PET-OMAD-S (machine-learned potential) gives magnesium germanium nitride (MgGeN₂) (P2₁/c) (biaxially strained by -1% in the (010) plane) an E_strain of 1.495 meV/atom and an average in-plane stress (σxx + σyy)/2 (tensile > 0) of -1.839 GPa.
PET-MAD-S 1.6 (machine-learned potential) predicts that SiO2 (Pna21) (+1.5% biaxial strain in the (001) plane) has an E_strain of 1.010 meV/atom and an average in-plane stress (σxx + σyy)/2 (tensile > 0) of 0.703 GPa.
SevenNet-0 (machine-learned potential) predicts that GeSi₂C₂Sn (P3m1) (-0.8% uniaxial deformation along [11-20]) has an E_strain of 0.386 meV/atom and a uniaxial normal stress (compression negative) of -1.019 GPa.
PET-OMat-S (machine-learned potential) predicts that W2MoO9 (Cmmm) (-0.75% uniaxial strain along [010]) has an E_strain of 0.950 meV/atom and a uniaxial normal stress (compression negative) of -2.561 GPa.
SevenNet-0 (machine-learned potential) predicts that TiTaCo6 (P4/mmm) (-3% uniaxial strain along [100]) has an E_strain of 2.707 meV/atom and a uniaxial normal stress (compression negative) of -2.283 GPa.
Tersoff (force field) predicts that 2H-SiC (P63mc) (-2.25% uniaxial strain along [11-20], other dimensions held) has an E_strain of 8.150 meV/atom and a uniaxial normal stress (compression negative) of -11.33 GPa.
DFT-r2SCAN predicts that ordered W₀.₇₅Mo₀.₂₅O₃ (I4mm) (+1.6% uniaxial deformation along [001]) has an E_strain of 1.144 meV/atom and a uniaxial normal stress (compression negative) of 1.815 GPa.
MACE-MPA-0 (machine-learned potential) gives YSc₂InN₄ (yttrium scandium indium nitride) (Pmmm) (ε_biax = +3% in the (100) plane, all other strains zero) an E_strain of 28.39 meV/atom and an average in-plane stress (σxx + σyy)/2 (tensile > 0) of 11.04 GPa.
MACE-MPA-0 (machine-learned potential) gives LaLuTa2O8 (C2) (-3.6% biaxial strain in the (100) plane) an E_strain of 29.69 meV/atom and an average in-plane stress (σxx + σyy)/2 (tensile > 0) of -10.96 GPa.
GFN1-xTB (tight binding) predicts that a sheet of tungsten disulfide (WS₂) (both in-plane lattice constants changed by -0.75%) has an E_strain of 1.487 meV/atom and a mean in-plane stress (σxx + σyy)/2 (negative in compression) of -1.082 N/m.
rigid-ion Morse (force field) predicts that ordered Mg₀.₅Zn₀.₅O (P3m1) (biaxially strained by +1.5% in the (0001) plane) has an E_strain of 2.181 meV/atom and an average in-plane stress (σxx + σyy)/2 (tensile > 0) of 1.799 GPa.
PBE+D3(BJ) gives NbSSe (P-6m2) (ε_biax = +1.5% in the (0001) plane, all other strains zero) an E_strain of 5.319 meV/atom and an average in-plane stress (σxx + σyy)/2 (tensile > 0) of 3.147 GPa.
DFT-PBEsol gives Ag2S (Cmcm) (-1.5% biaxial strain in the (001) plane) an E_strain of 3.137 meV/atom and an average in-plane stress (σxx + σyy)/2 (tensile > 0) of -1.755 GPa.
CHGNet 0.3.0 (machine-learned potential) predicts that LaBiAl2O6 (I-42m) (-1.5% biaxial strain in the (001) plane) has an E_strain of 4.729 meV/atom and an average in-plane stress (σxx + σyy)/2 (tensile > 0) of -4.445 GPa.
MACE-MPA-0 (machine-learned potential) predicts that InGaZnO4 (R3m) (+1% biaxial strain in the (0001) plane) has an E_strain of 1.783 meV/atom and an average in-plane stress (σxx + σyy)/2 (tensile > 0) of 2.306 GPa.
rigid-ion Morse (force field) gives ordered Sn₀.₅Ge₀.₅O₂ (Pmn2₁) (+1% uniaxial deformation along [100]) an E_strain of 1.170 meV/atom and a uniaxial normal stress (compression negative) of 3.499 GPa.